Simulation summary

## elementary step H2* → 2H* on Ru(0001) with an O precoverage of 11.8 × 10¹⁴ atoms/cm², slab area 1.02 × 10⁻¹⁴ cm² per cell
harmonic transition-state theory on rev-vdW-DF2 results
remark: this method missed its lab check on clean surfaces' barriers
log10 of the reverse reaction rate per site in s⁻¹ at unit coverages and 300 °C: 9.5
log10 of the reactive sticking probability at 300 °C, assuming no blocking by the layer: -3.4

## the reaction Al(hfac)(CH3)2* → Al(CH3)2* + hfac* on Al-terminated θ-CuAl2(001), hfac: hexafluoroacetylacetonate
harmonic transition-state theory on r2SCAN+rVV10//rev-vdW-DF2 results
remark: the same calculation in rev-vdW-DF2 missed its lab check on barriers; the surface itself rearranges
log10 of the reverse reaction rate per site in s⁻¹ at unit coverages and 300 °C: 9.8

## fragmentation of surface-bound MoO(NH3) into surface-bound MoO and NH3 on the (001) face of beta-Mo2N terminated by molybdenum and nitrogen
harmonic transition-state theory on rev-vdW-DF2 results
remark: this method missed its lab check on barriers; the program warned about an electronic state
log10 of the reverse reaction rate per site in s⁻¹ at unit coverages and 300 °C: 4.9

## the reaction IrCl3* + H* → IrCl2* + HCl* on Si-terminated IrSi(011) (axes b < a < c)
harmonic transition-state theory on r2SCAN+rVV10//rev-vdW-DF2 results
remark: the same calculation in rev-vdW-DF2 missed its lab check on barriers; a lower path, on which other bonds change too, may exist
log10 of the reverse reaction rate per site in s⁻¹ at unit coverages and 300 °C: 7.3

## Mo(CO)2* → Mo(CO)* + CO* on Mo(321) precovered with 10.8 N atoms/nm², slab area 1.11 × 10⁻¹⁴ cm² per cell
harmonic transition-state theory on r2SCAN+rVV10//rev-vdW-DF2 results
remark: the same calculation in rev-vdW-DF2 missed its lab check on clean surfaces' barriers; the surface itself rearranges; the layer rearranges into a lower form than its reference; the layer has a lower arrangement that the search missed; the layer rearranges into a higher form than its reference, and a lower one may exist; the search may have missed a lower arrangement of the layer; only an estimate, as no saddle converged
log10 of the reverse reaction rate per site in s⁻¹ at unit coverages and 300 °C: 1.8

## elementary step Al(C2H5)3I* + ScI2* → Al(C2H5)2I* + Sc(C2H5)I2* on Al/Sc-terminated Al3Sc(111)
harmonic transition-state theory on rev-vdW-DF2 results
remark: this method missed its lab check on barriers; an adsorbate has partly split; the saddle is only one stage's, and another may be higher; DFT didn't follow the whole path
log10 of the reverse reaction rate per site in s⁻¹ at unit coverages and 300 °C: 1.6

## the reaction Ir(EtCp)(cod)* → Ir(cyclo[CH2CH2CHCHCH2CHCHCH])(EtCp)* + H* on Al/Ir-terminated IrAl(110), cod: 1,5-cyclooctadiene
harmonic transition-state theory on RPBE//rev-vdW-DF2 results
log10 of the reverse reaction rate per site in s⁻¹ at unit coverages and 300 °C: 8.6
common logarithm of the reaction probability per molecule striking the surface from the gas at 300 °C: -14.1

## CHC* dissociation to C2* and H* on the Co/Si-terminated CoSi(100) surface with 13.7 preadsorbed Si atoms per nm², slab area 1.17 × 10⁻¹⁴ cm² per cell
harmonic transition-state theory on optB88-vdW//rev-vdW-DF2 results
remark: the same calculation in rev-vdW-DF2 missed its lab check on clean surfaces' barriers; the surface itself rearranges; the layer rearranges into a higher form than its reference, and a lower one may exist
log10 of the reverse reaction rate per site in s⁻¹ at unit coverages and 300 °C: 1.8